At the r2SCAN level, Ge_P in rhombohedral Al2NP (R3m) (25% Ge substitution) (remark: doubtful) shows a total spin magnetic moment of the cell of 0.136 μB and a maximum atom-resolved spin moment of 0.023 μB.
According to PBE0@PBE, the hexagonal gallium(III) nitride(10-10) surface (t_film = 11.2 Å) has an ionisation energy of 6.9 eV. Experiment gives GaN (P63mc) an ionisation energy of 7.5 eV (p-type; sum of electron affinity and band gap).
At the r2SCAN+D4 level, a (110) slab of cesium iodide (≈11 Å thick, Cs → Tl substitution at the outermost Cs sites) shows an EA of 2.9 eV.
According to LDA, the (1 0 0) surface plane of tetragonal cobalt zirconium silicide (Co2ZrSi2) (I4/mmm) (t_film = 7.4 Å) has a vacuum work function of 4.8 eV.
At the PET-OMAD-S (machine-learned potential) level, tetragonal MoGeSi (I4mm) shows a bulk elastic modulus of 185 GPa.
According to r2SCAN+D3(BJ), a two-dimensional structure of monoclinic Bi2Sb4Te9 (Cm) (2 monolayers) has an average nearest-neighbor distance of 3.035 angstrom, a thickness excluding van der Waals radii of 17.91 angstrom and an average spacing between adjacent layers of 10.44 angstrom.
According to PBEsol, the zinc-blende gallium(III) arsenide(1 1 0) surface (t_film = 16.3 Å) (remark: doubtful: it includes the strain energy of another functional's geometry) has a surface energy per unit area of 0.7 J/m^2. In the lab, it shows a surface energy of 0.76 J/m² (single crystal, (110) face, double cantilever beam).
According to PBE, RuCoNi3Al5 (Amm2) has a magnetization M of 0.1 μB per atom.
According to HSE06@PBE, the (1 0 0) surface plane of tetragonal thallium aluminum indium selenide (Tl2AlInSe4) (I-42m) (t_film = 4.0 Å) has an EA of 4.4 eV.
At the LAK level, triclinic aluminum indium gallium arsenide (AlIn3Ga2As6) (P1) shows a directionally averaged hole effective mass (harmonic mean) of 0.162 m0.
At the PBE0 level, trigonal copper indium gallium oxide (Cu2InGaO4) (P-3m1) shows a calculated largest eigenvalue gap in the neighborhood of the Fermi level of 2.487 eV and a calculated HOMO-LUMO energy gap ΔEHL of 2.487 eV.
At the PBEsol level, the monoclinic Cd2MgSeTe2(0 1 0) surface (Cm) (t_film = 11.2 Å) shows an EA of 3.9 eV.